DFT results

With r²SCAN, we obtain for Hf3MgN [P-3m1, no. 164] a bulk modulus of 112 GPa.
Calculations on Nb2Ru3Ge2 [R3m] with r²SCAN yield a net moment of 0.00 μB/atom.
With r²SCAN, we obtain for Y2BiO2 [I4/mmm] a net moment of 0.00 μB/atom.
Calculations on OsTiCl6 [Fdd2, no. 43] with r2SCAN+U yield a net moment of 0.00 μB/atom.